Computed values

formula & case & functional & harmonic normal-mode frequency [cm⁻¹] \\
\hline
otherwise H-covered Si(110) & band of the Si-H stretch of SiH bonded to Ge and two Si (one mode per cell) at the reacting site before the step SiH2Cl2(g) → SiHCl2* + H* (at two bonded surface atoms (bare Ge and bare Ge)), 1.3 nm² cell & DFT-PBEsol & 2061 \\